DFT results

Compound, Symmetry, Case, Functional, Remark, Result
dialuminum tritelluride, "R3, #146", "+1.5% shear, axes [11̄00] and [0001]", LDA, -, harmonic mean of the directional hole effective masses 0.424 m0; E(ε) − E(0) 0.287 meV/atom; τ 0.202 GPa
TiSn₂Si₃O₁₂, "P2, #3", +1% equibiaxial strain in (100), r²SCAN, doubtful, harmonic mean of the directional hole effective masses 5.973 m0
AuSi₂N₃, "Cmc2₁, #36", +1.2% equibiaxial strain in (100), PBEsol, doubtful, harmonic mean of the directional hole effective masses 1.319 m0
NiBi₂SnO₆, "R3, #146", -, PBEsol, doubtful, harmonic mean of the directional hole effective masses 4.065 m0
indium gallium zinc oxide, "R3m, #160", -, PBE+D3(BJ), -, harmonic mean of the directional hole effective masses 1.096 m0
Al₅InN₆, "P31m, #157", -, r²SCAN, doubtful, harmonic mean of the directional hole effective masses 0.716 m0
strontium dioxide, "I4/mmm, #139", -, rSCAN, -, harmonic mean of the directional hole effective masses 2.382 m0
SnMgO2, Cm, -, rev-vdW-DF2, doubtful, harmonic mean of the directional hole effective masses 1.450 m0
Al₂NP, "Cm, #8", -, PBEsol, -, harmonic mean of the directional hole effective masses 0.440 m0; arithmetic mean of the Voigt and Reuss shear moduli 57.86 GPa; Hill-averaged Young's modulus 149.0 GPa
Hf3ZrSe8, P-42m, -, RPBE, doubtful, harmonic mean of the directional hole effective masses 0.806 m0
alpha-LiFeO2-type lithium indate, -, external pressure of 5 GPa, rSCAN, -, harmonic mean of the directional hole effective masses 0.879 m0
La3NbO7, Cmcm, -, LDA, -, harmonic mean of the directional hole effective masses 2.058 m0
Rb₂AgSb, "Cmcm, #63", +1.6% equibiaxial strain in (100), PBEsol, -, harmonic mean of the directional hole effective masses 1.870 m0; E(ε) − E(0) 2.270 meV/atom; direction-averaged in-plane stress σip (positive for tension) 0.629 GPa
HfSi₃O₈, "C2, #5", uniaxial strain ε = -0.8% along [001], PBE, doubtful, harmonic mean of the directional hole effective masses 2.286 m0
NaCuTaNbO₆, "R3, #146", -, optB86b-vdW, doubtful, harmonic mean of the directional hole effective masses 3.532 m0
beta-tritin tetranitride, -, -, PBE, doubtful: the gap is so narrow that the bands may be inverted, harmonic mean of the directional hole effective masses 2.914 m0
Sc4InN5, R-3m, +2.25% shear strain between [0001] and [1-100], PBEsol, -, harmonic mean of the directional hole effective masses 0.384 m0; E(ε) − E(0) 2.197 meV/atom; τ 2.728 GPa
LiLu4InS8, F-43m, -, optB88-vdW, -, harmonic mean of the directional hole effective masses 0.485 m0
Cd₂Zn₃S₄Se, "R3m, #160", -, revPBE+D3(BJ), -, harmonic mean of the directional hole effective masses 0.403 m0
InGaSeTe, "P3m1, #156", "+1.8% shear, axes [112̄0] and [11̄00]", PBE+D3(BJ), -, harmonic mean of the directional hole effective masses 0.120 m0; E(ε) − E(0) 0.721 meV/atom; τ 0.434 GPa
W₂SSe₃, "P3m1, #156", uniaxial strain ε = -1% along [11̄00], GFN1-xTB (tight binding), -, "harmonic mean of the directional hole effective masses 0.787 m0; E(ε) − E(0) 1.073 meV/atom; σ (uniaxial, tension positive) -1.892 GPa"
CdSSe₄, "Pmn2₁, #31", uniaxial strain ε = +0.8% along [100], LDA, -, harmonic mean of the directional hole effective masses 0.426 m0
Al₆PAs₃Sb₂, "P3m1, #156", external pressure of 2 GPa, PBE, -, harmonic mean of the directional hole effective masses 0.272 m0
RbAgAu₆S₄, "Cm, #8", uniaxial strain ε = +2% along [010], PBE, -, "harmonic mean of the directional hole effective masses 1.891 m0; E(ε) − E(0) 4.732 meV/atom; σ (uniaxial, tension positive) 2.724 GPa"
Sc₄InAl₂GaN₈, "P2/m, #10", "+2% [010] uniaxial strain, lateral dimensions fixed", r2SCAN+rVV10, -, harmonic mean of the directional hole effective masses 0.335 m0
MgCd₂HgSe₄, "Pmm2, #25", -, PBEsol, doubtful, harmonic mean of the directional hole effective masses 0.148 m0
lead zirconium oxide, "Pm3̄m, #221", -, LDA, doubtful, harmonic mean of the directional hole effective masses 0.451 m0
Bi₂InSbSe₆, -, freestanding sheet, PBE+D4, -, harmonic mean of the directional hole effective masses 0.840 m0
ilmenite lithium metaniobate, -, -, PBE, -, harmonic mean of the directional hole effective masses 1.893 m0
Ge2SeTe, -, "sheet, +0.5% biaxial strain in its plane", rev-vdW-DF2, -, harmonic mean of the directional hole effective masses 0.140 m0; E(ε) − E(0) 0.329 meV/atom; mean in-plane 2D stress (positive = tensile) 0.579 N/m
TaVSe5, Pm, -, PBE, doubtful, harmonic mean of the directional hole effective masses 2.451 m0
germanium(II) sulfide, -, freestanding sheet, LDA, -, harmonic mean of the directional hole effective masses 0.185 m0